Calculated properties

formula & system & method & remark & result \\
\hline
hydroxylated (101) face of α-cristobalite SiO$_2$ with 4.9 OH nm⁻² present as single silanols & band of the antisymmetric C-H stretch of CH3 bonded to Ga (4 modes per cell) at the reacting site after the step O-H* + GaMe3 → O-GaMe2* + CH4, in-plane cell area of 1.6 nm² & PBEsol & not checked against measurements; the product may have lower forms; rough, from few k-points & infrared intensity per cell, sum of the two in-plane polarizations 15 km/mol \\
otherwise H-covered Si(110) & band of the twist of SiH2 bonded to Cl and Si (one mode per cell) at the reacting site after the step SiH2Cl2(g) → SiH2Cl* + Cl* (at two bonded surface atoms (bare Si and bare Si)), 1.3 nm² cell & r2SCAN+rVV10 & not checked against measurements; this method's intensities are noisy on Si and Ge, and weak ones by twofold or more; the product may have lower forms & infrared band strength per cell for out-of-plane polarisation 1.4 km/mol \\
β-phase Si$_3$N$_4$ (0001) surface with areal densities of 6.0 NH$_2$/nm² and 6.0 NH/nm² & band of the rock of CH3 bonded to N (the 4th highest in wavenumber of 4 such; one mode per cell) at the reacting site after the step N-H* + SiMe3(NMe2) → N-SiMe2(NMe2)* + CH4, in-plane cell area of 1.5 nm² & r2SCAN+rVV10 & not checked against measurements; the product may have lower forms & infrared band strength per cell for out-of-plane polarisation 0.3 km/mol \\